{"compound": "C19H12F4I2O2S", "space_group": "P-1", "method": "r2SCAN+rVV10", "nearest neighbours (C–H) [Å]": 1.08, "nearest neighbours (C–F) [Å]": 1.33, "nearest neighbours (C–O) [Å]": 1.35, "nearest neighbours (C–C) [Å]": 1.38, "nearest neighbours (O–S) [Å]": 1.51, "nearest neighbours (C–I) [Å]": 2.08}
{"compound": "Sc10Sb3Te3", "space_group": "P-62m", "method": "r2SCAN", "nearest neighbours (Sc–Te) [Å]": 2.86, "nearest neighbours (Sc–Sb) [Å]": 2.87, "nearest neighbours (Sc–Sc) [Å]": 2.90}